Calculated properties

CdIn2O4 (cadmium indium oxide) (#141), Tl substituting for Cd (TlCd), 1/4 substitution / PBEsol / substitution energy E_sub: 1.13 eV
Hg3Zn4Te7 (Cm), Ag substituting for Zn (site 1 of 4), 1 in 12 / SevenNet-0 (machine-learned potential) / substitution energy E_sub: 0.73 eV
RbMnO4 (rubidium permanganate) (#62), Re substituting for Mn (ReMn), 1/4 substitution / r²SCAN+rVV10 / substitution energy E_sub: -2.44 eV
monoclinic dibarium titanate, Bi substituting for Ba (BiBa) (8-fold site), 1/8 substitution / r²SCAN / substitution energy E_sub: 5.95 eV